Computed values

Q: What does PET-OMat-S (machine-learned potential) give for CuNiSb [P4/nmm]?
A: The elastic stiffness c44 is 43.00 GPa, the Poisson's ratio (Voigt–Reuss–Hill average) is 0.324, the polycrystalline P-wave velocity is 4.221 km s⁻¹, the polycrystalline shear wave velocity is 2.154 km s⁻¹ and the θD from elastic constants is 287.6 K.

Task: estimate the PET-OMAD-S (machine-learned potential) result for GaCuPdCa [R3m].
Answer: elastic stiffness c44 15.48 GPa, Poisson's ratio (Voigt–Reuss–Hill average) 0.294, polycrystalline P-wave velocity 3.767 km s⁻¹, polycrystalline shear wave velocity 2.033 km s⁻¹ and θD from elastic constants 252.5 K

Q: What does rigid-ion Morse (force field) give for Mg7SrO8 [P3m1]?
A: The elastic stiffness c44 is 29.02 GPa, the Poisson's ratio (Voigt–Reuss–Hill average) is 0.407, the polycrystalline P-wave velocity is 6.546 km s⁻¹, the polycrystalline shear wave velocity is 2.595 km s⁻¹ and the θD from elastic constants is 370.7 K.

Q: What does MACE-MPA-0 (machine-learned potential) give for Mo2W3Nb4 [P-3m1]?
A: The elastic stiffness c44 is 125.9 GPa, the Poisson's ratio (Voigt–Reuss–Hill average) is 0.351, the polycrystalline P-wave velocity is 5.710 km s⁻¹, the polycrystalline shear wave velocity is 2.732 km s⁻¹ and the θD from elastic constants is 356.6 K.

Q: What does SevenNet-0 (machine-learned potential) give for Al3CuAs2Se2 [P-4m2]?
A: The elastic stiffness c44 is 32.96 GPa, the Poisson's ratio (Voigt–Reuss–Hill average) is 0.320, the polycrystalline P-wave velocity is 5.011 km s⁻¹, the polycrystalline shear wave velocity is 2.579 km s⁻¹ and the θD from elastic constants is 303.1 K.

Task: estimate the PET-MAD-S 1.6 (machine-learned potential) result for BiRa4P3H4 [R3m].
Answer: elastic stiffness c44 18.69 GPa, Poisson's ratio (Voigt–Reuss–Hill average) 0.342, polycrystalline P-wave velocity 2.671 km s⁻¹, polycrystalline shear wave velocity 1.308 km s⁻¹ and θD from elastic constants 143.4 K

Task: estimate the MACE-MPA-0 (machine-learned potential) result for LaBa3C4 [I4/mmm] (remark: doubtful: it relaxed to a cell whose proportions differ from the given one's by over 8%).
Answer: elastic stiffness c44 17.86 GPa, Poisson's ratio (Voigt–Reuss–Hill average) 0.317, polycrystalline P-wave velocity 3.672 km s⁻¹, polycrystalline shear wave velocity 1.902 km s⁻¹ and θD from elastic constants 216.2 K

Task: estimate the SevenNet-0 (machine-learned potential) result for MoTi2Mg [P4/mmm] (remark: doubtful: it relaxed to a cell whose proportions differ from the given one's by over 8%).
Answer: elastic stiffness c44 24.83 GPa, Poisson's ratio (Voigt–Reuss–Hill average) 0.382, polycrystalline P-wave velocity 4.963 km s⁻¹, polycrystalline shear wave velocity 2.171 km s⁻¹ and θD from elastic constants 278.0 K

Q: What does MACE-MPA-0 (machine-learned potential) give for Ag4CaSb2 [R-3m]?
A: The elastic stiffness c44 is 11.14 GPa, the Poisson's ratio (Voigt–Reuss–Hill average) is 0.394, the polycrystalline P-wave velocity is 2.944 km s⁻¹, the polycrystalline shear wave velocity is 1.230 km s⁻¹ and the θD from elastic constants is 146.1 K.

Q: What does PET-OMat-S+D3(BJ) (machine-learned potential) give for LiNaSe [P4/nmm]?
A: The elastic stiffness c44 is 22.44 GPa, the Poisson's ratio (Voigt–Reuss–Hill average) is 0.214, the polycrystalline P-wave velocity is 4.568 km s⁻¹, the polycrystalline shear wave velocity is 2.755 km s⁻¹ and the θD from elastic constants is 340.5 K.

Q: What does DFT (PBEsol) give for Na2KAs [Fm-3m]?
A: The elastic stiffness c44 is 17.37 GPa, the Poisson's ratio (Voigt–Reuss–Hill average) is 0.239, the polycrystalline P-wave velocity is 3.960 km s⁻¹, the polycrystalline shear wave velocity is 2.320 km s⁻¹ and the θD from elastic constants is 263.3 K.

Task: estimate the SevenNet-l3i5+D3(BJ) (machine-learned potential) result for Na2TaBiO6 [R3].
Answer: elastic stiffness c44 42.66 GPa, Poisson's ratio (Voigt–Reuss–Hill average) 0.320, polycrystalline P-wave velocity 5.386 km s⁻¹, polycrystalline shear wave velocity 2.770 km s⁻¹ and θD from elastic constants 397.2 K

Task: estimate the PET-OMat-S (machine-learned potential) result for Hg2Zn3S3Se2 [R3m].
Answer: elastic stiffness c44 20.21 GPa, Poisson's ratio (Voigt–Reuss–Hill average) 0.321, polycrystalline P-wave velocity 3.779 km s⁻¹, polycrystalline shear wave velocity 1.942 km s⁻¹ and θD from elastic constants 224.0 K

Q: What does GAM give for MgPdCuGa [F-43m]?
A: The elastic stiffness c44 is 83.73 GPa and the Poisson's ratio (Voigt–Reuss–Hill average) is 0.287.

Task: estimate the PET-OMAD-S (machine-learned potential) result for W3Ta [P4/mmm].
Answer: elastic stiffness c44 102.2 GPa, Poisson's ratio (Voigt–Reuss–Hill average) 0.333, polycrystalline P-wave velocity 4.597 km s⁻¹, polycrystalline shear wave velocity 2.300 km s⁻¹ and θD from elastic constants 304.1 K

Task: estimate the MACE-MPA-0 (machine-learned potential) result for In2Ga3N3As2 [R3m].
Answer: elastic stiffness c44 20.97 GPa, Poisson's ratio (Voigt–Reuss–Hill average) 0.372, Vickers hardness predicted by an empirical model 3.250 GPa, polycrystalline P-wave velocity 4.230 km s⁻¹, polycrystalline shear wave velocity 1.912 km s⁻¹ and θD from elastic constants 245.9 K